DFT results

PBEsol run on MgZnHg₄Se₄Te₂ [Cm], 8 GPa finished: lowest optical phonon at the zone centre (negative if imaginary) = 19.22 cm⁻¹
PBEsol run on ScCdAg₂ [P4mm] finished: lowest optical phonon at the zone centre (negative if imaginary) = 103.2 cm⁻¹, resistivity from phonons at 300 K (in the basal plane) = 21.56 μΩ cm, resistivity from phonons at 300 K (along c) = 21.27 μΩ cm, electron-phonon coupling constant λ = 0.377, electrons' mean free path at 300 K = 5.947 nm
PBEsol run on hexagonal Pd2Ge [P-62m] finished: lowest optical phonon at the zone centre (negative if imaginary) = 61.35 cm⁻¹
MACE-MPA-0 (machine-learned potential) run on eta-AuSn₄ [Ccce] finished: lowest optical phonon at the zone centre (negative if imaginary) = 15.51 cm⁻¹